* Ag2CuSn [P21/m], under -1.2% of biaxial strain in the (001) plane (on the ordered crystal's own axes): optB88-vdW density of states within about 0.4 eV of the Fermi level 0.257 states/eV per atom
* TiMoP [Pmn21], W substituting for Mo (7-fold site), 25% W: PBEsol density of states within about 0.4 eV of the Fermi level 0.567 states/eV per atom
* Sn4S3Se4Te [P3m1], As substituting for S (site 2 of 3), 11.1% As: r2SCAN+D3(BJ) density of states within about 0.4 eV of the Fermi level 0.240 states/eV per atom
* ZrHf4CN4 [#160], As atom occupying a N lattice site (As_N) (site 4 of 4), As doping level: 25%: PBE density of states within about 0.4 eV of the Fermi level 0.332 states/eV per atom
* WMoTe4 [Pmn21]: r2SCAN density of states within about 0.4 eV of the Fermi level 0.284 states/eV per atom
* W2SnTiS4Se4, freestanding sheet: r2SCAN density of states within about 0.4 eV of the Fermi level 0.297 states/eV per atom
* ZrTiCN [#160], B atom occupying a C lattice site (B_C) (next to 3 Ti and 3 Zr), substituted fraction x = 1/8: PBEsol density of states within about 0.4 eV of the Fermi level 0.327 states/eV per atom
* InPdZr2Zn [#65]: PBE density of states within about 0.4 eV of the Fermi level 0.640 states/eV per atom
* VNb [#221]: WC density of states within about 0.4 eV of the Fermi level 1.543 states/eV per atom, energy of mixing from V and Nb in the Im-3m structure 57.01 meV/atom
* Tl [P63/mmc]: PBE+D3(BJ) density of states within about 0.4 eV of the Fermi level 0.429 states/eV per atom
* Ta2NbC3 [P-6m2], B substituting for C (next to 2 Nb and 3 Ta), 1 in 18: PBEsol density of states within about 0.4 eV of the Fermi level 0.410 states/eV per atom
* Ni6PtFe [#123], neutral vacancy on the Ni sublattice (V_Ni) (next to 8 Ni and 4 Pt), 32-atom supercell: PBE density of states within about 0.4 eV of the Fermi level 1.163 states/eV per atom, spin polarisation near the Fermi level -51.62 %, net spin moment of the cell 27.54 μB, largest spin moment on one atom 2.817 μB
* SbAs4 [#12], neutral As-on-Sb antisite (As_Sb), 30-atom supercell: PBE density of states within about 0.4 eV of the Fermi level 0.151 states/eV per atom
* WNbSSe3 [#25], Ta atom occupying a Nb lattice site (Ta_Nb) (next to 4 S and 2 Se), substituted fraction x = 1/4: GFN1-xTB (tight binding) (remark: doubtful: the cells may differ in a second way, such as a distortion that only some of them made, so their differences needn't come from the stated change) density of states within about 0.4 eV of the Fermi level 0.515 states/eV per atom
* WNbSe4, freestanding sheet: PBEsol density of states within about 0.4 eV of the Fermi level 0.527 states/eV per atom
* Mo3Nb3C5N [#157], Bi atom occupying a Nb lattice site (Bi_Nb), Bi doping level: 16.7%: LDA (remark: doubtful: the result may owe much to the strain of another method's geometry) density of states within about 0.4 eV of the Fermi level 0.478 states/eV per atom